Calculated properties

compound & case & method & remark & ΔΦ$_B$,n (> 0 when the effective work function increases) [eV] \\
\hline
interstitial H in a stack of amorphous ZrO2 between TiN(001) electrodes & 1.8 Å from the electrode's outer plane at interface 1, 8.6×10¹³ per cm² & LAK & one site in one model; the oxide holds a little charge at the Fermi level; only its sign was checked against measurements & -0.09 \\
Al on N's site in a stack of monoclinic HfO2(010) between TiN(001) electrodes with 3.7 more O per nm² & 2.4 Å from the electrode's outer plane at interface 1, at a site bonded to 5 Ti, 9.4×10¹³ per cm² & GGA-PBEsol & one site in one model; the defect moves or rebonds away from this site; includes a wider rearrangement of the stack; only its sign was checked against measurements & -0.03 \\
N on O's site in a stack of amorphous Al2O3 between TiN(001) electrodes & 2.1 Å from the electrode's outer plane at interface 1, at a site bonded to 3 Al + 1 Ti, 8.6×10¹³ per cm² & LAK & one site in one model; includes a wider rearrangement of the stack; only its sign was checked against measurements & 0.18 \\
N vacancy in a stack of orthorhombic Hf0.5Zr0.5O2 between TiN(111) electrodes & 3.5 Å inside the electrode from interface 1, at a site bonded to 6 Ti, 6.3×10¹³ per cm² & GGA-PBEsol & one site in one model; the oxide holds a little charge at the Fermi level; only its sign was checked against measurements & 0.02 \\
La on Si's site in a stack of amorphous SiO2 between Ru(0001) electrodes with 1.1 more O per nm² & 2.8 Å from the electrode's outer plane at interface 1, at a site bonded to 4 O, 10.5×10¹³ per cm² & HSE06 & one site in one model; includes another atom's leaving its site; run without spin; only its sign was checked against measurements & 0.34 \\
interstitial O in a W(110)/m-HfO$_2$(010)/W(110) stack & 2.5 Å inside the electrode from interface 1, 9.4×10¹³ per cm² & GGA-PBEsol & one site in one model; only its sign was checked against measurements & 0.03 \\
Si on Al's site in a stack of amorphous Al$_2$O$_3$ between TaN(001) electrodes with 4.8 more O per nm² & 2.9 Å from the electrode's outer plane at interface 1, at a site bonded to 4 O, 8.0×10¹³ per cm² & LAK & one site in one model; includes a wider rearrangement of the stack; only its sign was checked against measurements & -0.34 \\
interstitial N in a stack of amorphous SiO$_2$ sandwiched between Mo(110) electrodes, with an excess of 1.8 O per nm² & in the electrode's outer plane at interface 1, 8.9×10¹³ per cm² & r²SCAN & one site in one model; includes a wider rearrangement of the stack; only its sign was checked against measurements & -0.13 \\
interstitial O in a stack of amorphous HfO$_2$ sandwiched between Ti$_3$AlC(001) electrodes & 4.0 Å inside the electrode from interface 1, 7.2×10¹³ per cm² & HSE06 & one site in one model; run without spin; only its sign was checked against measurements & -0.01 \\
Ru vacancy in a stack of amorphous HfO2 between Ru(0001) electrodes & 4.2 Å inside the electrode from interface 1, at a site bonded to 12 Ru, 10.5×10¹³ per cm² & LAK & one site in one model; only its sign was checked against measurements & -0.03 \\
F_O in the Pt(111)/a-HfO$_2$/Pt(111) stack & 2.7 Å from the electrode's outer plane at interface 1, at a site bonded to 2 Hf + 1 Pt, 9.9×10¹³ per cm² & LAK & one site in one model; run without spin; only its sign was checked against measurements & -0.02 \\
an N vacancy in a stack of amorphous Ta2O5 between TiN(001) electrodes & in the electrode's outer plane at interface 1, at a site bonded to 1 Ta + 5 Ti, 8.6×10¹³ per cm² & r²SCAN & one site in one model; the oxide holds a little charge at the Fermi level; only its sign was checked against measurements & -0.01 \\
N_O in an amorphous-Al$_2$O$_3$ stack between Mo(110) electrodes carrying 6.2×10¹⁴ additional O per cm² & 1.0 Å from the electrode's outer plane at interface 1, at a site bonded to 1 Al + 3 Mo, 8.9×10¹³ per cm² & r²SCAN & one site in one model; the defect moves or rebonds away from this site; includes a wider rearrangement of the stack; only its sign was checked against measurements & 0.13 \\
O interstitial in an Ru(0001)/amorphous Al$_2$O$_3$/Ru(0001) stack & 1.4 Å from the electrode's outer plane at interface 2, 10.5×10¹³ per cm² & HSE06 & one site in one model; run without spin; only its sign was checked against measurements & -0.05 \\
interstitial H in a stack of amorphous SiO2 between TiN(001) electrodes with 1.7 more O per nm² & 2.0 Å from the electrode's outer plane at interface 1, 8.6×10¹³ per cm² & r²SCAN & one site in one model; only its sign was checked against measurements & 0.26 \\
Al on Mo's site in a stack of monoclinic HfO2(010) between Mo(110) electrodes with 5.6 more O per nm² & in the electrode's outer plane at interface 1, at a site bonded to 9 Mo + 2 O, 9.4×10¹³ per cm² & LAK & one site in one model; only its sign was checked against measurements & -0.02 \\